DFT results

MgLa3 in Pm-3m, No. 221 by r²SCAN+rVV10 => formation energy -0.03 eV/atom
lithium indium disulfide in Pmc2_1, No. 26 by DFT-PBEsol => binding energy of the lowest exciton with the ions' screening 0.0543 eV, radius of the lowest exciton with the ions' screening 16.5 Å, share by which the ions weaken the lowest exciton's binding 46 %, phonon energy under which nine tenths of the ions' screening lies 51 meV, ratio of the direct exciton's binding energy to the energy of the highest polar phonons 1.06
AcHO in Pnma, No. 62 by the Bethe-Salpeter equation (on r²SCAN's bands) => binding energy of the lowest singlet exciton by the Bethe-Salpeter equation 0.518 eV, height of the lowest singlet exciton above the lowest triplet 192.7 meV
BiRbCs2Cl6 in R-3, No. 148 by r²SCAN+rVV10 => formation energy -1.94 eV/atom
TlInS2 in I-42d by DFT-r2SCAN => density 5.57 g/cm³, energy above competing phases 43 meV/atom, cohesive energy 3.25 eV/atom
Na3Ga3S4 in C2/m by DFT-r2SCAN => volume 21.4 Å³/atom
Zn(OH)Br in Pna21 by r²SCAN+rVV10 => formation energy -1.18 eV/atom
Zr3LiC2O2 in R-3m, No. 166, wavelength: 633, thickness: 10 by DFT-r2SCAN => least plasma energy over polarisations 0.54 eV, ratio of the second-greatest to the greatest of the three principal plasma energies 1, width of the clear window above the lowest plasmon 0.07 eV, reflectance at 633 nm 41 %, plasmonic quality −ε1/ε2 at 633 nm 0.00, lightness L* 65
Be5Pt2Ir2 in I4/mmm, No. 139 by r²SCAN+rVV10, from the Fermi surface => mean plasma frequency 5.73 eV
chromium diphosphide in C2/m, No. 12 by r²SCAN+rVV10 => volume 12.4 Å³/atom
InBi2S4 in R-3m, No. 166 by DFT-r2SCAN => density 6.03 g/cm³, energy above competing phases 124 meV/atom, cohesive energy 3.09 eV/atom, states at Fermi level 0.61 per eV per atom
high-pressure orthorhombic iron tetraphosphide by DFT-r2SCAN => electron effective mass 0.70 m_e
PtNa in P-6m2, No. 187 by DFT-r2SCAN => magnetic moment 0.00 μB/atom
half-Heusler SnIrTi by DFT-r2SCAN => density 10.14 g/cm³, cohesive energy 5.69 eV/atom, states at Fermi level 0.86 per eV per atom
GaCuGeS4 in I-4, No. 82, temperature: 300 by Boltzmann equation in r²SCAN => mean lattice thermal conductivity in r2SCAN at 300 K 12.3 W/(m K)
Al2Be2Cu2Co3 in I4mm, No. 107 by DFT-PBEsol => phonon-limited resistivity at 300 K along the best direction 5.76 μΩ cm, ratio of the highest to the lowest resistivity by direction 1.82, phonon-limited resistivity at 77 K by Ziman's formula 0.69 μΩ cm, rise of the phonon-limited resistivity with temperature at 300 K 0.41 % per K, Drude lifetime of the electrons at 300 K 37.2 fs, plasma energy in PBEsol 4.41 eV